{"compound": "pristine Cu(111) compared to a-SiO2 with a surface OH density of 4.1 per nm²", "system": "initial uptake of (cyclopentadienyl)tris(dimethylamido)hafnium after the inhibitor (dimethylamino)trimethylsilane (100 Pa; a layer with a one-molecule gap in each cell wherever it stays), p_precursor = 10 Pa", "method": "transition-state theory on r²SCAN+rVV10 (no better than guessing on published processes)", "remark": "this method missed its lab check on sticking probabilities; first steps on ideal surfaces, not a film's selectivity; one patch of a glass that a learned potential made; the slab has a lower form; this approach missed its lab check on selectivity; uptake on Cu(111) may be too high; uptake on SiO2 is rough", "orders of magnitude by which uptake on Cu(111) is faster than on SiO2 at 150 °C": 1.5, "orders of magnitude by which uptake on Cu(111) is faster than on SiO2 at 250 °C": 2.5}